Compound	Space group	System	Method	Transition level above valence band (+1/-1) [eV]	Transition level below conduction band (+1/-1) [eV]
BaCaZnP<sub>2</sub>	Cmc2<sub>1</sub>	interstitial H	HSE06 hybrid DFT	0.87	0.33